Calculated properties

Calculations on Cu2SiO4 (I-42d) (+1.6% biaxial strain in the (001) plane, other dimensions held) with LDA+U yield a largest local magnetic moment (spin contribution) of 0.691 μ_B.
Calculations on Ir2CoNi (C2/m, no. 12) (under uniaxial strain of +1.5% in the [100] direction) with DFT (PBEsol) yield an average volume per atom of 12.6 A^3/atom.
Calculations on Hf5Cd (P4/mmm, no. 123) (under uniaxial strain of -1% in the [100] direction) with SevenNet-l3i5 (machine-learned potential) yield an E_strained − E_unstrained of 0.432 meV per atom and a uniaxial tensile stress (negative in compression) of -0.627 GPa.
With HSE06 hybrid DFT, we obtain for Ba2OsBiO6 (R-3, no. 148) (remark: not the ground state) a calculated energy gap of 2.19 eV.
Calculations on Bi4SOSe2Cl4 (Cm, no. 8) (under uniaxial strain of +4.5% in the [001] direction) with PET-OMat-S+D3(BJ) (machine-learned potential) (remark: without LO-TO splitting) yield a highest-frequency Γ mode without LO–TO splitting of 446 cm⁻¹.
With HSE06 hybrid DFT, we obtain for SrAgO2 (C2/m, no. 12) (under uniaxial strain of -1.2% in the [001] direction) a calculated energy gap of 1.54 eV.
With DFT (PBEsol), we obtain for BaNiGe (P4/nmm, no. 129) a DOS near EF (about ±0.2 eV) of 0.779 states/eV per atom, a Hill shear modulus of 13.42 GPa, a Young's modulus E in the Hill approximation of 33.52 GPa, an elastic modulus C11 of 75.44 GPa, an elastic modulus C12 of 2.59 GPa and an elastic modulus C13 of 12.12 GPa.
Calculations on Zr6Cr3Ir2Pt (Cmmm, no. 65) with r2SCAN+rVV10 yield a net magnetization of 0.25 μB/atom.
With DFT (PBEsol), we obtain for Hf2TiZr6Ag3 (Cmmm, no. 65) (+3% (001) biaxial strain) (remark: without LO-TO splitting) a highest-frequency Γ mode without LO–TO splitting of 213 cm⁻¹.
Calculations on MgZn5Se6 (P3m1, no. 156) with N12 (remark: doubtful: it includes the strain energy of another functional's geometry) yield a formation energy of -0.70 eV atom⁻¹.
Calculations on Y2PdCdAl4 (Amm2) with PET-OMat-S (machine-learned potential) yield an average volume per atom of 20.0 A^3/atom.
Calculations on CuGaTeSe (Cc, no. 9) with DFT (PBEsol) yield an average volume per atom of 24.1 A^3/atom.